DFT results

DD-PBE0 on HSE06 geometries gives an interstitial osmium atom (Osᵢ) in Si-I (charge -1, spin 1/2, about D2d symmetry, nucleus: Os with 10 Si at 2.46 to 2.71 Å, part of the defect and with the most spin) (remark: transition-metal guests' couplings missed their lab check; much of the isotropic part may be the PAW potential's error; the PAW potential made test molecules' isotropic parts too large; the orbital term is left out, and may be large; the isotropic part lacks core polarization) a ¹⁸⁹Os isotropic hyperfine coupling constant of -95.8 MHz.

r²SCAN ΔSCF on r²SCAN+rVV10 geometries gives an N atom (in NH2; bonded to 2 H, and to 2 Ru of the surface) of the adsorbed product of the step NH3 → NH2* + H* (NH3 dissociates at a bond to H) on clean Ru(0001) (surface concentration Γ = 0.99 nm⁻²) (remark: not checked against measurements; the product may have lower forms) a ΔBE(N 1s) vs. N bonded to 3 H in gas-phase NH₃, after adding the work function Φ of the adsorbate-free surface of -2.47 eV, an initial-state N 1s CLS vs N bonded to 3 H in NH₃(g), after adding Φ of the adsorbate-free surface of 2.20 eV and a core-hole screening part of ΔEB(N 1s) relative to N coordinated by 3 H in NH₃(g), with the adsorbate-free work function Φ added of -4.67 eV.

rev-vdW-DF2//r²SCAN+rVV10 predicts that the reaction H* + H* → H2(g) (recombinative desorption) at neighbouring atoms of two dimers in one row (Ge-H and Ge-H) on H-covered Si(001)-2×1, with its top two layers of Ge (in-plane supercell area 2.36 nm²) (remark: not checked against measurements) has a ΔE to the non-interacting products (reaction energy) of 1.26 eV, an E_rxn, adsorbed final state, no desorption of 1.38 eV and an energy required to desorb the gaseous product of -0.12 eV.

B3LYP-D4/C-PCM predicts that the first transition state in the aqueous cleavage of the B-O bond of B(OH)2-OH by H2O2 (keeping its O-O bond) (3 further explicit waters, etchant at 1 mol/L, associative path; at this point: B-O forms and H transfer) has a B–O distance to the leaving group of 1.442 Å, a magnitude of the imaginary wavenumber of 351 1/cm, a bond-forming B–O distance of 1.649 Å and an angle between the forming bond and the leaving-group bond of 107 degrees.

HSE06 on r²SCAN geometries gives a Zn atom (bonded to 6 O at 2.07 to 2.43 Å) in amorphous In-Ga-Zn-O (In:Ga:Zn = 3:1:2) (defect-free quenched configuration #6) (remark: such values missed their lab check; a learned potential made the glass) a ⁶⁷Zn quadrupolar coupling constant C_Q of 15.8 MHz.

r²SCAN+rVV10 gives one CO molecule in bridged organosilica glass (SiCOH) with 25% CH₂ and 75% O bridges (simulated as Si₃₂C₁₆O₄₈H₃₂) (lowest-energy interstitial site of one cell, centre 2.76 Å from the nearest pristine host atom, shortest contact with the host O···H 2.49 Å, static configuration) (remark: the glass is a bond-switching model) a Bader charge q_mol of the molecule of -0.01 e, a bond distance within the molecule of 1.137 Å, a maximum atomic displacement of the glass of 0.16 Å and a deformation energy of the glass of 0.00 eV.

r²SCAN gives the junction of (0001)-oriented hcp rhenium with (110)-oriented bcc molybdenum (bottom-to-top order, 15:14 surface-cell match, maximum strain 0.7%, 11° twist between close-packed rows of successive crystals) (remark: an idealized interface) a net Bader charge per unit area of the lower Re of -2.3 e/nm² and a net Bader charge per unit area of the upper Mo of 2.3 e/nm².

r²SCAN on r²SCAN+rVV10 geometries gives a freestanding ZrO₂ membrane with (011) faces and 8 cation layers, derived from the polar oIII polymorph (Pca2_1) (c as the polar axis, uptake of 3 HCl per surface in a 38 Å² cell) (remark: not checked against measurements; includes the effect of the field from its faces' net charge; it may have no barrier to the lower form; rough, as the bare film leaves this phase; only metastable) a total-energy change on adsorption per HCl added to the pristine slab (negative if stabilizing) of -1.031 eV.